An H atom (of a hydroxyl; nearest O at 0.979 and 1.86 Å; its O has Zn at 2.04 Å (which has 4 O), In at 2.17 Å (6 O), In at 2.24 Å (5 O)) at interstitial H (charge +1; as a hydroxyl; nearest metals Zn at 2.5 Å, In at 2.5 Å, In at 2.7 Å, In at 2.7 Å and In at 2.8 Å) in amorphous In-Zn-O with In:Zn = 1:2 was studied in r²SCAN (remark: such values missed their lab check, which had only other elements; a learned potential made the glass), where its nuclear quadrupole coupling constant C_Q of ²H equals 0.245 MHz and its asymmetry ηQ of the quadrupole coupling tensor equals 0.02.
Within HSE06 on r2SCAN geometries, an O atom (bonded to 3 Ga; 3.65 Å from the defect) at interstitial H (charge -1; as H on metal; nearest metals Ga at 1.7 Å, Ga at 1.8 Å, Ga at 2.6 Å, Ga at 3.2 Å and Ga at 3.4 Å) in amorphous form of Ga2O3 (remark: such values missed their lab check; a learned potential made the glass; usually not the lowest form at this charge) is found to have a nuclear quadrupole coupling constant C_Q of ¹⁷O of 4.08 MHz.
Within r2SCAN+rVV10//rev-vdW-DF2, the dissociation of adsorbed CH3C(C)C(CH3)O into adsorbed CH3C(C)C(CH2)O and H on Ru(0001) (remark: not checked against measurements) is found to have a reaction energy with each species adsorbed separately of -0.34 eV.
thiophene adsorbed on bare cubic TaN(100), distorted (coverage 0.65 per nm², intact) was studied in r2SCAN+rVV10 (remark: the thin slab distorts; the surface is metastable, as it has a lower form), where its Bader net charge on the adsorbed molecule or its fragments equals -1.00 e and its adsorption-induced work function change equals -0.02 eV.
Within rev-vdW-DF2, an ordered monolayer of the alcohol C18H38O (R-OH → RO* + H*, R = octadecyl, H* on a surface anion) on α-Al2O3 (surface orientation (0001), no adsorbates) (2.56 molecules per nm², 1 per cell) is found to have a no. of gauche bonds in tails of 0 per cell, a mean molecule–substrate bond count of 1 per molecule and a d(O_mol–Al_surf) of 1.74 Å.
One H2 molecule in amorphous MgSiO3 (at one cell's lowest site, centred 2.22 Å from the nearest atom of the undisturbed glass, closest contact H to Mg 2.21 Å) was studied in r2SCAN+rVV10 (remark: not checked against measurements; a learned potential made the glass), where its dissolution energy (referenced to the free gas, negative if favorable) equals -0.14 eV and its ZPE correction to E_sol equals 0.13 eV.
Within transition-state theory on r2SCAN+rVV10, the reaction butanal → C4H7O* + H* (by C-H scission) on clean (0001) facet of Co (0.84 nm² cell, gas at 10 Pa) (remark: this method missed its lab check on sticking probabilities; assumes that the H is carried off) is found to have a common logarithm of the net per-site reaction rate in s⁻¹ at 150 °C, competition from other reactions ignored of 4.5, a common logarithm of the net per-site reaction rate in s⁻¹ at 250 °C, competition from other reactions ignored of 4.4, a common logarithm of the net per-site reaction rate in s⁻¹ at 350 °C, competition from other reactions ignored of 4.4 and a common logarithm of the net per-site reaction rate in s⁻¹ at 450 °C, competition from other reactions ignored of 4.4.
Within r2SCAN on r2SCAN+rVV10 geometries, the reaction Y-O + H2O → Y-OH + H-O of one molecule with one Y-O bond in amorphous Y2Si2O7 network (at one 2.32 Å bond picked for a low transition state, with the attacked Y bonded to 8 O, and the leaving O to 1 Si and 2 Y at angles of 100° and 163° to the bond) (remark: not checked against measurements; a learned potential made the glass; other bonds change too; the search is unsure in glasses with a metal) is found to have a pre-reactive complex energy relative to the separated reactants (free molecule and empty glass) of -1.48 eV.
A N_{O}-Vac_{O} pair in monoclinic ZrO2 (charge 0, spin 1/2, on the O site with 4 Zr at a mean 2.21 Å and the O site with 3 Zr at a mean 2.09 Å, about C1 symmetry, nucleus: Zr with 5 O at 2.09 to 2.18 Å and 1 N at 2.12 Å, 4.14 Å from the atom with the most spin) was studied in DD-PBE0 on HSE06 geometries (remark: hardly checked against measurements for such a metal; much of the isotropic part may be the PAW potential's error; the isotropic part is numerically unsure by about 3 MHz; the orbital term is left out, and may be large; the isotropic part lacks core polarization), where its a_iso(⁹¹Zr) equals -30.4 MHz.
Within HSE, a P_{N} center in beta-Si3N4 (charge -1, spin 1/2, on the N site with 3 Si at a mean 1.74 Å, about C1 symmetry) (remark: this charge is never the stable one) is found to have a net spin magnetization summed over all N sites of 0.36 electrons, a net spin magnetization summed over all P sites of 0.01 electrons and a net spin magnetization summed over all Si sites of 0.64 electrons.
Within optB88-vdW//rev-vdW-DF2, the reaction cyclo[C(C)CCHCHCH]* → CCHCHCHCC* on Rh(211) (remark: not checked against measurements) is found to have a reaction energy with each species adsorbed separately of -0.44 eV.
the aqueous oxidation of the Si-Si bond of SiH(GeH3)(SiH3)-SiH3 (a cluster model of SiGe) by HO2⁻ (3 further explicit waters, etchant at 1 mol/L, multistep oxidation) was studied in PBE0-D3(BJ)/SMD//B3LYP-D4 (remark: this method missed its lab check; the change with temperature is unreliable), where its per-bond log10 TST rate (rate in s⁻¹) for 1 M etchant at T = 80 °C equals 5.0.
The metal atom (of those within 4 Å) whose 1s level changes most at an O vacancy (charge +2) in amorphous oxide with a metal composition of In:Ga:Zn = 1:1:2 was studied in r2SCAN ΔSCF (remark: not checked against measurements; a learned potential made the glass; without the cell's charged background, about 0.2 eV higher per unit of positive charge; some sites include a lasting rearrangement of the glass), where its mean shift in Zn 2p core-electron binding energy (ΔCEBE) across 9 sites where the atom is zinc, measured from that element's average in the defect-free film equals 0.73 eV, its minimum Zn 2p core-level binding-energy shift over 9 Zn sites (relative to the Zn mean in the defect-free film) equals 0.53 eV and its XPS binding-energy shift of Zn 2p from the zinc average in the defect-free film (highest value among 9 sites where the probed atom is Zn) equals 0.95 eV.
Within ωB97M-V//ωB97X-D3(BJ), the gas-phase dissociation SnH(OMe)3⁻ → SnH(OMe)2 + OCH3⁻ (remark: not checked against measurements) is found to have an E_diss at 0 K of 2.45 eV.
Within ωB97X-D3(BJ), gaseous WCl(OH)⁺ (quartet, cation of: chloro(hydroxo)tungsten) is found to have a W-Cl internuclear distance of 2.187 Å, a W-O internuclear distance of 1.795 Å and a Cl–W–O interatomic angle of 156 degrees.
gaseous InHMe (name: hydrido(methyl)indium) was studied in ωB97M-V//ωB97X-D3(BJ), where its In 5p weight in the excess-electron MO of the relaxed anion equals 43 %, its In 5s weight in the excess-electron MO of the relaxed anion equals 29 %, its C 2p weight in the excess-electron MO of the relaxed anion equals 11 %, its H 1s weight in the excess-electron MO of the relaxed anion equals 11 %, its fraction of the relaxed anion's excess-electron orbital outside the occupied free-atom shells equals 4 % and its r_rms of the extra electron's orbital in the relaxed anion equals 2.2 Å.
Within rev-vdW-DF2, SiBrCl2 on the silicon-terminated (021) surface of C49-phase TiSi2 (lattice parameters a < c < b) (remark: some starts fell apart, so it may be short-lived) is found to have a nearest-neighbour distance from adsorbate Si to surface Si of 2.34 Å, a maximum Cl–Si bond distance in the adsorbate of 2.08 Å and a d(Si–Br) in the adsorbate of 2.24 Å.
The reaction PCl3(g) → PCl2* + Cl* (dissociative adsorption; the two halves go to opposite ends of two neighbouring dimers) at whichever two nearby dimer atoms give the lowest path (bare Si and bare Si) on clean (001) surface of silicon with 2×1 periodicity (2.36 nm² cell) was studied in r2SCAN+rVV10, where its transition-state interatomic distance of the P–Si bond made in the reaction equals 2.45 Å, its transition-state interatomic distance of the Cl–Si bond made in the reaction equals 3.63 Å, its R(P-Cl) in the transition-state geometry, bond broken equals 2.15 Å and its lower bound on the magnitude of the imaginary frequency at the transition state equals 61 1/cm.
Within ωB97X-D3(BJ), gaseous AlH(OMe)⁺ (singlet, cation of: hydrido(methoxo)aluminium) is found to have a stockholder (Hirshfeld) charge on Al of 1.08 e, a Hirshfeld charge q of the H atom bonded only to the central Al of -0.02 e and a Hirshfeld charge of the OMe group of -0.06 e.
CH2OH(ads) on the mixed Mo–Si termination of tetragonal MoSi2(110) was studied in r2SCAN+rVV10//rev-vdW-DF2 (remark: the same calculation in rev-vdW-DF2 missed its lab check), where its formation energy taking CH4(g), H2O(g) and H2(g) as reference states equals 1.14 eV.
gaseous Ti(SH)4⁺ (doublet, cation of: tetrakis(sulfanyl)titanium) was studied in ωB97X-D3(BJ), where its stockholder (Hirshfeld) charge on Ti equals 0.41 e, its least positive Hirshfeld charge on one sulfanyl ligand equals 0.08 e, its most positive Hirshfeld charge on one sulfanyl ligand equals 0.21 e, its Ti Hirshfeld spin population equals -0.05, its lowest Hirshfeld spin population on one sulfanyl ligand equals 0.02 and its highest Hirshfeld spin population on one sulfanyl ligand equals 0.51.
Within LDA, monoclinic (P21/c) ZrO2 with Y on 6.25% of the cation sites and compensating vacancies on 1.56% of the O sites (clamped to the polar phase's (111) plane at +1% biaxial strain, in its own lowest orientation, one quasi-random Zr30Y2O63 cell) (remark: not checked against measurements) is found to have a short lattice constant of the pseudocubic cell of 4.932 Å, an intermediate pseudocubic lattice parameter of 5.062 Å and a max(apc, bpc, cpc) of 5.280 Å.
Within optB88-vdW//rev-vdW-DF2, WO2(C2H5)Cl adsorbed on W(110) (remark: the same calculation in rev-vdW-DF2 missed its lab check; some starts fell apart, so it may be short-lived) is found to have an energy of formation from W(s), CH4(g), HCl(g), H2O(g) and H2(g) of -2.99 eV.
O vacancy in the vicinity of the a-InGa3Zn2O8/a-Al2O3 interface (2.6 Å into the amorphous InGa3Zn2O8 from interface 1, at a site bonded to 1 Ga + 2 Zn) was studied in HSE (remark: one site in one model; a metastable level; the glass itself may hold the carrier; this method missed its lab check), where its (+1/0) charge transition level above the VBM of amorphous InGa3Zn2O8 equals 2.07 eV, its energy from the +1/0 transition level up to the amorphous InGa3Zn2O8 CBM equals 0.79 eV, its (+1/0) charge transition level above the VBM of amorphous Al2O3 equals 1.82 eV and its energy from the +1/0 transition level up to the amorphous Al2O3 CBM equals 3.62 eV.
the transition state in the aqueous cleavage of the Al-N bond of Al(OH)2(H2O)-NHAl(OH)2(H2O) (a cluster model of AlN) by acid hydrolysis with H3O⁺ (3 further explicit waters, etchant at 1 mol/L, hydrolysis; at this point: Al-N breaks) was studied in ωB97M-V/SMD//B3LYP-D4, where its Wiberg bond index of the Al–N bond to the leaving group equals 0.10, its q_IAO(central Al) equals 1.58 e and its IAO charge on the leaving N equals -1.08 e.
Within RPBE, a Si dangling bond back-bonded to three Si atoms near the interface of a Si(001)/SiO2/HfO2 stack (0.6 Å into the Si from interface 4, the lower (001) face of Si against SiO2, total charge 0, reaction: Si• + H2 → Si-H + H) (remark: one path at one site in one model; the released atom ends up bonded, not free; an end point may not be fully relaxed; the path dips below its end; the same calculation in HSE06 missed its lab check) is found to have an energy difference between final and initial states, E_f − Ei of 0.32 eV.
the gas-phase ion-pair formation e⁻ + Fe(OH) → Fe⁺ + OH⁻ + e⁻ was studied in r2SCAN-D4//ωB97X-D3(BJ) (remark: not checked against measurements; a ground state's spin is unsure), where its thermochemical threshold at 0 K equals 9.87 eV.
CF on F-terminated monoclinic HfO2(-111), 18.3 F per nm² (coverage 0.76 per nm², intact) was studied in r2SCAN+rVV10 (remark: the surface is metastable, as it has a lower form; at best metastable, as a reacted form is lower in r2SCAN+rVV10; a bond of the surface opens), where its Bader net charge on the adsorbed molecule or its fragments equals 0.16 e, its change in vacuum level on adsorption equals -0.14 eV and its absolute value of the Hirshfeld magnetic moment on the adsorbate equals 0.64 μB.
Within transition-state theory on r2SCAN+rVV10, one N2 molecule in amorphous SiO2 with one OH group to six Si (modelled as Si36O75H6) (remark: not checked against measurements; the glass is a bond-switching model; uncertain by an order of magnitude or more; a real film may be far more permeable; in some cells the top is approximate, as no saddle converged, or the barrier is only a lower bound for its path) is found to have a 5-cell median of log₁₀ permeability at 25 °C in the dilute limit, with permeability in mol·m/(m²·s·Pa) of -28.3, a 5-cell median of log₁₀ permeability at 200 °C in the dilute limit, with permeability in mol·m/(m²·s·Pa) of -23.3 and a 5-cell median of log₁₀ permeability at 400 °C in the dilute limit, with permeability in mol·m/(m²·s·Pa) of -20.6.
Ta on In's site in ZnInGaO4 (space group R3m) (ordered model, charge +2, no free-carrier scattering, 1e20 defects/cm³) was studied in HSE06 (partly with r2SCAN force constants) + T-matrix and Boltzmann transport (remark: the same calculation in r2SCAN missed its lab check on dopants that give free carriers; the real, disordered material conducts heat much less well), where its average phonon-defect scattering rate at 0.5 THz due to the mass difference only equals 0.0049 ns⁻¹, its average phonon-defect scattering rate at 1 THz due to the mass difference only equals 0.085 ns⁻¹, its average phonon-defect scattering rate at 1.5 THz due to the mass difference only equals 0.58 ns⁻¹, its average phonon-defect scattering rate at 2 THz due to the mass difference only equals 3.8 ns⁻¹, its average phonon-defect scattering rate at 3 THz due to the mass difference only equals 14 ns⁻¹ and its average phonon-defect scattering rate at 4 THz due to the mass difference only equals 27 ns⁻¹.
gaseous Y(dmae)3 (dmae: 2-dimethylaminoethoxo) was studied in PBE0-D3(BJ), where its magnitude of the dipole moment equals 3.15 D, its orbital energy of the HOMO equals -6.24 eV, its calculated H-L gap equals 5.91 eV, its E_ZPE equals 1137.6 kJ mol⁻¹, its standard molar entropy at 298 K equals 671 J/(mol K) and its wavenumber of the strongest IR-active mode in the harmonic approximation equals 2969 1/cm.
Within r2SCAN+rVV10//rev-vdW-DF2, the loss of one F atom from adsorbed MoF2 to the Mo(110) surface, leaving MoF* and F*, at a carbon precoverage of 10.7 atoms per nm² (1.12 nm² cell) (remark: this method puts whole depositions too far uphill; the surface itself rearranges; the layer rearranges into a higher form than its reference, and a lower one may exist; the layer rearranges into a lower form than its reference; the layer has a lower arrangement that the search missed; may include a further rebuilding of the surface) is found to have a reaction energy with each species adsorbed separately of 0.40 eV.